Within r2SCAN meta-GGA, the (103) surface of Y2Ge5 (Pmmn) is found to have a surface energy γ of 0.92 J/m^2.

Within r2SCAN+rVV10, a neutral Se vacancy in YInSe3 (R3m) (Se-rich) is found to have an E_form of 2.24 eV.

Within r2SCAN+rVV10, Na2TlSb (Fm-3m) is found to have a calculated density of 5.89 g/cm3, a ΔE vs. competing phases of 10 meV per atom and an energy of cohesion of 2.26 eV per atom.

Experimentally, NbIr (CuAu type, P4/mmm) has a bulk modulus of 301 GPa. NbIr (Pmma) was studied in r2SCAN meta-GGA, where its K0 equals 272 GPa.

Within r2SCAN meta-GGA, Fe3Ni4Ga (I4/mmm) is found to have a net magnetization of 1.40 μB per atom.

The (210) surface of Ti6Co7Al16 (Fm-3m) was studied in r2SCAN meta-GGA, where its surface energy γ equals 2.16 J/m^2.

BaSrCuSi (R3m) was studied in r2SCAN meta-GGA, where its formation energy equals -0.33 eV per atom.

Hf3Se4 (P63/m) was studied in r2SCAN meta-GGA, where its K0 equals 68 GPa.